Calculated properties

Task: estimate the PET-OMAD-S (machine-learned potential) result for In3AlP2As2 [#38] (+1% uniaxial strain along [001]) (remark: without LO-TO splitting).
Answer: highest optical phonon frequency at Γ 362 cm^-1

When Mg2SiO4 (forsterite, Pnma) is measured, the static permittivity is 6.2 (at 1 MHz).
Q: What does r2SCAN give for ringwoodite (Mg2SiO4)?
A: The static k value is 7.5.